Simulation summary

Calculations on Cl trapped at a vacancy of Ni in Ni2Al3 (P-3m1) (Cl next to 4 Al) with r2SCAN+rVV10 on rescaled r2SCAN geometries (remark: not checked against measurements; the lowest interstitial has a host atom off its site, which may take a high barrier to reach; in the undisturbed crystal it would dissolve less, bind to vacancies much more strongly and perhaps move faster) yield a binding energy E$_{b}$ between the vacancy and the Cl interstitial (zero-point vibrations omitted, positive if binding is favourable) of 1.47 eV and a Cl–vacancy binding energy (relative to interstitial Cl, positive for attraction, with r2SCAN ZPE correction) of 1.48 eV.